First-principles data

the reaction CCF* → CF* + C* on Ir(111) by harmonic transition-state theory on rev-vdW-DF2 (remark: this method missed its lab check on barriers; the saddle has no imaginary mode on a rigid slab; DFT didn't follow the whole path) -> log10 of the forward rate constant in s⁻¹ (200 °C) 7.7, log10 of the forward rate constant in s⁻¹ (300 °C) 8.6, log10 of the forward rate constant in s⁻¹ (400 °C) 9.2, log10 of the backward rate constant in s⁻¹ (300 °C, per site at unit coverages) -0.4
the reaction SiH2Cl2* → SiHCl2* + H* on Si-terminated CoSi2(111) by harmonic transition-state theory on r2SCAN+rVV10//rev-vdW-DF2 (remark: the same calculation in rev-vdW-DF2 missed its lab check on barriers; the saddle is mainly another motion than the bond's breaking) -> log10 of the forward rate constant in s⁻¹ (200 °C) 9.8, log10 of the forward rate constant in s⁻¹ (300 °C) 10.2, log10 of the forward rate constant in s⁻¹ (400 °C) 10.5, log10 of the backward rate constant in s⁻¹ (300 °C, per site at unit coverages) -0.3, log10 of the reaction probability per collision from the gas (300 °C) -2.7
OH-covered SiO2 (101) surface (α-cristobalite model) with 4.9 (Si-O)3Si-OH groups per nm², etch step (*O)3SiF + HF(g) → (*O)2SiF2 + *OH (HF breaking the Si-O back bond), 1.63 nm² surface cell by ωB97M-V//r2SCAN+rVV10 (remark: r2SCAN+rVV10 missed its lab check on barriers) -> activation barrier (from the adsorbed state) 1.60 eV, transition-state energy (relative to the separated reactants) 0.99 eV, reverse barrier 0.87 eV
P in place of one Ta atom 4.0 Å below the Al-terminated Al3Ta(110) surface, P relaxes off the site by BEEF-vdW on rescaled rev-vdW-DF2 geometries (remark: the same calculation in rev-vdW-DF2 missed its lab check on pure metals) -> substitution energy (P taken from gaseous PH3 minus 3/2 H2, Ta returned to solid Ta) 1.98 eV